DFT results

Compound & Space group & Case & Method & Remark & Result \\
\hline
monoclinic-phase (001) HfO2 on top of a-SiO2 & - & O atom (bonded to 1 H at 0.96 Å and 2 Hf at 2.10 to 2.15 Å; bonded to the added H; 0.5 Å into the monoclinic HfO2 from the interface) at interstitial H (charge +1; 0.4 Å into the amorphous SiO2 from the interface) in a stack & PBEsol ΔSCF on HSE06 geometries & atoms' shifts narrowly missed their lab check; one small model of the interface & O 1s core-level shift relative to the mean binding energy inside the defect-free monoclinic HfO2 1.91 eV; initial-state binding-energy shift ΔE_init of O 1s w.r.t. the interior average of pristine monoclinic-phase HfO2 0.98 eV; final-state relaxation contribution to the O 1s BE shift relative to the average for atoms inside pristine monoclinic HfO2 0.93 eV \\
low-density amorphous structure of InGaZnO4 at 5.24 grams per cubic centimetre & - & O atom (neighbours Ga at 1.78 Å (which has 4 O), Ga at 1.88 Å (5 O), Zn at 2.01 Å (4 O); 2.55 Å from the defect) at an O vacancy holding one H (charge -1; as H on metal; the missing O was bonded to 1 Ga and 2 Zn; nearest metals Zn at 1.6 Å, Ga at 1.7 Å, Zn at 2.1 Å, Zn at 2.8 Å and Zn at 3.7 Å) & LAK ΔSCF on r²SCAN geometries & not checked against measurements; a learned potential made the glass; it may ionize in a larger cell; metals trap two of the electrons, and in HSE06 such forms are almost never as stable as charge +1; without the cell's charged background, about 0.2 eV higher per unit of positive charge & O 1s core-level binding energy shift relative to the O average in the defect-free film -0.92 eV \\
wurtzite beryllia & P6_3mc & V_Be-H_i pair, charge -1, atom: O with 3 Be at 1.56 to 1.57 Å, 1.8 Å from the defect & PBEsol ΔSCF on r²SCAN geometries & such values missed their lab check & O 1s binding energy shift with respect to the pristine bulk -1.95 eV \\
SiO2/Si(001) stack (structure 2) & - & O atom (bonded to 2 Si at 1.59 Å with an angle of 163°; 3.6 Å from the defect's centre; 3.9 Å into the amorphous SiO2 from the interface) at an O vacancy (charge 0; 2.5 Å into the amorphous SiO2 from the interface) in a stack & PBEsol ΔSCF on HSE06 geometries & atoms' shifts narrowly missed their lab check; one small model of the interface & O 1s binding energy shift with respect to the same atom without the defect -0.09 eV; initial-state contribution to the O 1s core-level shift relative to the same atom without the defect -0.08 eV; O 1s chemical shift due to final-state effects, relative to the same atom in the defect-free system -0.01 eV \\
model 2 of the amorphous SiO2/amorphous InGaZnO4 heterostructure & - & O atom (bonded to 2 Si at 1.60 Å with an angle of 166°; 1.3 Å into the amorphous SiO2 from the interface) in a stack & r²SCAN ΔSCF on HSE06 geometries & atoms' shifts narrowly missed their lab check; one small model of the interface; includes this model's interface dipole & ΔBE(O 1s) vs. the amorphous InGaZnO4 interior mean 1.92 eV \\
amorphous In-Ga-Zn oxide (In:Ga:Zn = 2:2:1) & - & O atom (of a hydroxyl; neighbours Zn at 1.99 Å (which has 4 O), In at 2.26 Å (6 O), In at 2.47 Å (4 O); H at 0.969 Å; 0.97 Å from the defect) at interstitial H (charge -1; as a hydroxyl; nearest metals Zn at 2.2 Å, In at 2.5 Å, In at 2.6 Å, Ga at 2.7 Å and Zn at 2.7 Å) & r²SCAN ΔSCF & a learned potential made the glass; metals trap two of the electrons, and in HSE06 such forms are almost never as stable as charge +1; includes a lasting rearrangement of the glass; without the cell's charged background, about 0.2 eV higher per unit of positive charge & O 1s core-level binding energy shift relative to the O average in the defect-free film 1.72 eV \\
(101) face of alpha-cristobalite SiO2 carrying 4.9 hydroxyls per square nanometre as single silanols & - & O atom (in C3H9O3Si; bonded to 2 O) of the adsorbed product of the step O-SiMe3* + O3 → O-SiMe2(OOOMe)* (earlier: SiMe3(NMe2) binds at O-H and loses NMe2 as HNMe2), coverage = 0.61/nm2 & HSE06 ΔSCF on r²SCAN+rVV10 geometries & not checked against measurements; the product may have lower forms; less sure, as electrons probably drifted into a level that the hole pulls down & core-level O 1s binding-energy shift (relative to O bonded to 2 O in gaseous O3) -6.35 eV \\
orthorhombic Hf0.5Zr0.5O2(100) slab supported on non-crystalline SiO2 & - & O atom (bonded to 1 Zr at 1.89 Å and 1 Hf at 1.94 Å with an angle of 124°; 5.1 Å from the defect's centre; 0.1 Å into the orthorhombic Hf0.5Zr0.5O2 from the interface) at an O vacancy (charge 0; 0.7 Å into the amorphous SiO2 from the interface) in a stack & r²SCAN ΔSCF on HSE06 geometries & atoms' shifts narrowly missed their lab check; one small model of the interface; the alloy is an ordered stand-in; atoms move off their sites; not converged with the cell's size & O 1s binding energy shift with respect to the same atom without the defect -1.74 eV \\
HfO2 on the In-terminated InP(001) surface & - & O atom (bonded to 3 Hf at 2.11 to 2.38 Å and 1 In at 2.14 Å; 1.5 Å into the amorphous HfO2 from the interface) in a stack & HSE06 ΔSCF & atoms' shifts narrowly missed their lab check; one small model of the interface & ΔBE(O 1s) vs. the amorphous HfO2 interior mean 0.12 eV \\
indium zinc oxide (amorphous, 1 In per 1 Zn) & - & O atom (neighbours Zn at 1.91 Å (which has 4 O), Zn at 1.97 Å (3 O), In at 2.18 Å (5 O), In at 2.48 Å (6 O); 3.02 Å from the defect) at interstitial H (charge -1; as H on metal; nearest metals Zn at 1.6 Å, Zn at 1.8 Å, In at 2.6 Å, In at 2.8 Å and Zn at 3.2 Å) & r²SCAN ΔSCF & not checked against measurements; a learned potential made the glass; usually not the lowest form at this charge; includes a lasting rearrangement of the glass; without the cell's charged background, about 0.2 eV higher per unit of positive charge & O 1s core-level binding energy shift relative to the O average in the defect-free film 0.16 eV \\
amorphous In-Ga-Zn-O (In:Ga:Zn = 2:1:1) & - & O atom (neighbours Ga at 1.82 Å (which has 4 O), Zn at 2.02 Å (5 O), In at 2.14 Å (6 O); 2.63 Å from the defect) at an O vacancy holding one H (charge -1; as H on metal; the missing O was bonded to 1 In, 1 Ga and 1 Zn; nearest metals Zn at 1.9 Å, In at 2.2 Å, Ga at 2.4 Å, Ga at 3.0 Å and Ga at 3.4 Å) & HSE06 ΔSCF on r²SCAN geometries & not checked against measurements; a learned potential made the glass; metals trap two of the electrons, and in HSE06 such forms are almost never as stable as charge +1; includes a lasting rearrangement of the glass; without the cell's charged background, about 0.2 eV higher per unit of positive charge & O 1s core-level binding energy shift relative to the O average in the defect-free film -0.20 eV \\
a-Al2O3/a-InGaZn4O7 stack & - & O atom (bonded to 1 H at 0.98 Å and 3 Zn at 2.00 to 2.09 Å; bonded to the added H; 5.3 Å into the amorphous InGaZn4O7 from the interface) at Sn on Zn's site with added H (charge +3; 3.3 Å into the amorphous InGaZn4O7 from the interface) in a stack & HSE06 ΔSCF & atoms' shifts narrowly missed their lab check; one small model of the interface & oxygen 1s binding energy minus its average over the interior of the amorphous InGaZn4O7 lacking the defect 1.89 eV \\
bixbyite In2O3 & Ia-3 & Al on In's site next to interstitial H, charge +1, on the In site with 6 O at 2.18 Å, atom: O with 1 H at 0.98 Å, 1 Al at 2.05 Å, 3 In at 2.29 to 2.62 Å and 1 O at 2.59 Å, 1.0 Å from the defect & r²SCAN ΔSCF & such values missed their lab check & O 1s binding energy shift with respect to the pristine bulk 2.20 eV; initial-state contribution to the O 1s core-level shift relative to the perfect crystal 1.38 eV; final-state contribution to the O 1s core-level shift relative to the perfect crystal 0.82 eV \\
amorphous In-Ga-Zn-O (In:Ga:Zn = 10:1:1) & - & O atom (neighbours Zn at 1.99 Å (which has 4 O), Zn at 2.07 Å (5 O), In at 2.13 Å (4 O), In at 2.16 Å (4 O); 2.43 Å from the defect) at an O vacancy (charge 0; the missing O was bonded to 4 In; nearest metals In at 2.0 Å, In at 2.0 Å, In at 2.5 Å, In at 3.0 Å and Zn at 3.4 Å) & r²SCAN ΔSCF & not checked against measurements; a learned potential made the glass; it may ionize in a larger cell & O 1s core-level binding energy shift relative to the O average in the defect-free film 0.29 eV \\
La-doped HfO2/SiO2 gate stack on Si(001) & - & O atom (bonded to 2 Si at 1.61 to 1.62 Å with an angle of 130°; 1.3 Å into the amorphous SiO2 from the SiO2/HfO2 interface nearest the channel's upper face) in a stack & HSE06 ΔSCF & atoms' shifts narrowly missed their lab check; one small model of the interface & O 1s binding energy minus its mean inside the amorphous SiO2 on the top side of the channel 0.23 eV \\
amorphous In-Ga-Zn-O (In:Ga:Zn = 1:1:4) & - & O atom (neighbours Ga at 1.90 Å (which has 4 O), Zn at 1.94 Å (4 O), Zn at 1.98 Å (3 O), Zn at 2.05 Å (3 O); 3.17 Å from the defect) at an O vacancy (charge 0; the missing O was bonded to 4 Zn; nearest metals Zn at 1.5 Å, Zn at 1.8 Å, Zn at 1.9 Å, Zn at 3.2 Å and Zn at 3.3 Å) & r²SCAN ΔSCF & not checked against measurements; a learned potential made the glass & O 1s core-level binding energy shift relative to the O average in the defect-free film 0.44 eV \\